Calculated properties

* reduced-density amorphous InGaZnO$_{4}$ (ρ = 4.75 g cm⁻³), O atom (bonded to 2 In and 1 Ga; 3.69 Å from the defect) at interstitial H (charge +1; as a hydroxyl; nearest metals In at 2.6 Å, In at 2.6 Å, Zn at 3.7 Å, Zn at 3.7 Å and Zn at 3.8 Å): r2SCAN (remark: such values missed their lab check; a learned potential made the glass) ¹⁷O quadrupolar coupling constant C_Q 5.98 MHz, EFG asymmetry parameter η 0.62